{"compound": "IrCr3Zr2", "space_group": "Cmcm, no. 63", "method": "r2SCAN", "product of resistivity and electron mean free path along the least favourable axis [×10⁻¹⁶ Ω m²]": 22.1, "transport spin polarization [%]": -3}
{"compound": "AlCu3", "space_group": "Pmmm, no. 47", "method": "r2SCAN", "product of resistivity and electron mean free path along the least favourable axis [×10⁻¹⁶ Ω m²]": 7.99}
{"compound": "BaLi2GeS4", "space_group": "I-42m, no. 121", "method": "r²SCAN shifted to the HSE06 gap", "refractive index n (λ → ∞)": 2.13, "electronic part of the relative permittivity (ε_el)": 4.55, "index of refraction at 589 nm": 2.21, "long-wavelength refractive-index anisotropy": 0.007, "birefringence at 589 nm": 0.010, "Abbe number (ν_d)": 21}
{"compound": "PaVCo2H6", "space_group": "R-3m", "method": "r2SCAN", "magnetization M [Bohr magnetons per atom]": 0.4}
{"compound": "Zn4Pt15Mg", "space_group": "P4/mmm, no. 123", "method": "r2SCAN", "wavelength of the dip in reflectivity [nm]": 630, "minimum reflectance of the dip [%]": 62}
{"compound": "La10Ga3Te3", "space_group": "P-62m", "method": "r2SCAN", "La 5d orbital occupancy per atom": 2.2, "centroid of the occupied La 5d PDOS (E_F = 0) [eV]": -1.46, "La 4f orbital occupancy per atom": 0.1, "centroid of the occupied La 4f PDOS (E_F = 0) [eV]": -1.17, "Ga 4s orbital occupancy per atom": 1.2, "centroid of the occupied Ga 4s PDOS (E_F = 0) [eV]": -5.52}
{"compound": "Ba12Cl5F19", "space_group": "P-62m, no. 189", "method": "HSE06", "theoretical E_gap [eV]": 7.5}
{"compound": "Pt2PdSn", "space_group": "P4/mmm", "method": "r2SCAN", "bulk modulus K [GPa]": 204}
{"compound": "AlS", "space_group": "Pnnm, no. 58", "method": "r2SCAN", "Al 3p orbital occupancy per atom": 1.7, "S 3p orbital occupancy per atom": 4.7, "occupied S 3p band center relative to the valence band maximum [eV]": -3.48}
{"compound": "AuPdYSi2", "space_group": "I-4m2, no. 119", "method": "r2SCAN", "bare intraband plasma frequency ħω_p [eV]": 5.46, "lowest principal unscreened plasma frequency [eV]": 4.98, "lowest volume plasmon energy E_p [eV]": 15.13, "−Re(ε)/Im(ε) at a wavelength of 633 nm": 0.05, "solar absorptance at zero transmittance [%]": 44, "visible transmittance T_vis at a film thickness of 10 nm [%]": 34}
{"compound": "C11H13N2O5PZn", "space_group": "P21, no. 4", "method": "r²SCAN+rVV10 shifted to the HSE06 gap", "photon energy at which the direct absorption coefficient reaches 1 μm⁻¹ [eV]": 4.27, "theoretical absorption onset energy minus bandgap [eV]": 0.03, "photon energy at which the direct absorption coefficient reaches 10 μm⁻¹ [eV]": 4.27, "optical absorption coefficient for vertical transitions at a wavelength of 589 nm [per μm]": 0.00, "theoretical maximum power conversion efficiency of a 0.5 μm thick solar cell from direct absorption [%]": 0.0}
{"compound": "Hg2TlCs3Br8", "space_group": "P-3m1, no. 164", "method": "HSE06", "theoretical E_gap [eV]": 2.5}